Formula, Space group, Case, experiment, Functional, Result
Ba7NiAl6Si7, P-6m2, -, -, r²SCAN, D_calc 3.98 g/cc; E_compound − E_competing phases 60 meV per atom; cohesive energy E_c 3.93 eV per atom; DOS at E_F 0.46 per eV per atom
cubic cobalt digermanide, "Fm-3m, #225", -, -, "phonons alone in PBEsol, at 300 K", electron λ_mfp(300 K) 5.9 nm
2H-LiNbSe2, "P63/mmc, #194", -, -, HSE, calculated lowest direct bandgap 1.70 eV
alpha-lithium metaborate, -, -, -, r2SCAN+rVV10, ε_s 5.2
hexagonal ytterbium dihydride, "P-62m, #189", -, YbH2 (Pnma): formation enthalpy -42.1 kcal/mol (298 K), r²SCAN, heat of formation -0.70 eV per atom
trigonal AgPbSeI, "P3m1, #156", -, -, r²SCAN, D_calc 6.44 g/cc; cohesive energy E_c 2.83 eV per atom
orthorhombic Th2RhSi3, "Imm2, #44", -, -, GGA-PBEsol, bulk resistivity at room temperature 41.1 μΩ-cm
tetragonal LuOs2Si2, "I4/mmm, #139", "wavelength: 633, thickness: 10", -, GGA-PBEsol, CIE 1976 colour parameter b* 0.00; CIELAB chroma C*_ab 4; flat-surface absorptance averaged over the solar spectrum 46 %; visible light transmittance of a film 10 nm thick 40 %; width of the photon-energy range with indefinite permittivity 0.00 eV; difference in reflectivity between polarization directions at a wavelength of 633 nm 17 points
Ba4BiAsO, I4mm, -, -, DD-RSH-CAM with spin-orbit coupling, calculated difference between the lowest direct and fundamental band gaps (E_dir − E_g) in DD-RSH-CAM 0.00 eV
monoclinic LiSn2Se3, "C2/c, #15", -, -, r2SCAN+rVV10, calculated energy gap 0.00 eV
tetragonal TlAg4Te3, "P4/mmm, #123", -, -, r²SCAN, net spin moment 0.00 μ_B/atom
cubic CaBi, "Pm-3m, #221", -, -, "r2SCAN, for the best-conducting or the mean polarisation", lowest plasmon energy ħω_p (highest-conductivity or averaged polarization) 2.44 eV